DFT results

When an ordered monolayer of the carboxylic acid C5H10O2 (R-COOH → RCOO* + ½ H2, R = butyl) on bare Re(0001) is calculated with rev-vdW-DF2 (remark: this kind of calculation missed its lab check), the molecular areal density of lowest energy per molecule (candidates 3.81, 4.36 and 5.08) is 4.36 molecules/nm².
When an ordered monolayer of the carboxylic acid C13H23F3O2 (R-COOH → RCOO* + ½ H2, R = 12,12,12-trifluorododecyl) on bare TiN(100) is calculated with BEEF-vdW on rev-vdW-DF2 geometries (remark: this kind of calculation missed its lab check), the molecular areal density of lowest energy per molecule (candidates 3.2, 3.74 and 4.48) is 4.48 molecules/nm².
When an ordered monolayer of the carboxylic acid C12H25NO2 (R-COOH → RCOO* + ½ H2, R = 11-aminoundecyl) on bare (111)-oriented nickel surface is calculated with BEEF-vdW on rev-vdW-DF2 geometries (remark: this kind of calculation missed its lab check), the molecular areal density of lowest energy per molecule (candidates 3.85, 4.81 and 5.5) is 3.85 molecules/nm².
We ran BEEF-vdW on rev-vdW-DF2 geometries on an ordered monolayer of the phosphonic acid C6H6F9O3P (R-PO(OH)2 → RPO3H* + ½ H2, R = 1H,1H,2H,2H-perfluorohexyl) on bare (111)-oriented rhodium surface (remark: this kind of calculation missed its lab check) and found that its molecular areal density of lowest energy per molecule (candidates 2.3, 2.68 and 3.22) is 2.68 molecules/nm².